{"formula": "ordered Mg0.5Zn0.5O", "sg": "P3m1", "case": "neutral Mg on the Zn site (Mg_Zn), calculated in a cell of 36 atoms", "xc": "PBE", "computed widest gap near the Fermi level [eV]": 2.101, "computed gap between filled and empty levels [eV]": 2.101, "experiment": "Mg0.5Zn0.5O (alloy): band gap = 4.5 eV (film)"}
{"formula": "sinoite (Si2N2O)", "case": "N-site Ge (Ge_N), 1 of 16 replaced", "xc": "HSE06", "computed widest gap near the Fermi level [eV]": 2.704, "computed gap between filled and empty levels [eV]": 2.077, "net spin moment of the cell [μB]": 1, "largest spin moment on one atom [μB]": 0.380}
{"formula": "Sn3S5Se", "sg": "P3m1", "xc": "HSE06@PBE", "remark": "doubtful: the k-points may have missed a band edge, or a crossing of bands", "computed widest gap near the Fermi level [eV]": 1.486, "computed gap between filled and empty levels [eV]": 1.486}
{"formula": "ordered Ge0.25Si0.75O2", "sg": "C2/m", "case": "neutral Ge on the Si site (Ge_Si) (site 2 of 2), calculated in a cell of 36 atoms", "xc": "PBEsol", "computed widest gap near the Fermi level [eV]": 3.783, "computed gap between filled and empty levels [eV]": 3.783}
{"formula": "CdInAlO4", "sg": "Imma", "xc": "r²SCAN", "computed widest gap near the Fermi level [eV]": 2.018, "computed gap between filled and empty levels [eV]": 2.018}
{"formula": "Rb3TaO8", "sg": "I-42m", "xc": "LDA", "computed widest gap near the Fermi level [eV]": 3.275, "computed gap between filled and empty levels [eV]": 3.275}
{"formula": "ordered Zr0.5Hf0.5O2", "sg": "P-4m2", "xc": "PBE0", "computed widest gap near the Fermi level [eV]": 6.728, "computed gap between filled and empty levels [eV]": 6.728}
{"formula": "ordered CdS0.6Se0.4", "sg": "R3m", "case": "S-site Cl (Cl_S) (site 1 of 3), 16.7% Cl doping", "xc": "HSE06", "remark": "doubtful: the moment doesn't fit the electron count, so bands are partly filled on this k-mesh", "computed widest gap near the Fermi level [eV]": 0.309, "computed gap between filled and empty levels [eV]": 0.000, "net spin moment of the cell [μB]": 0.778, "largest spin moment on one atom [μB]": 0.181}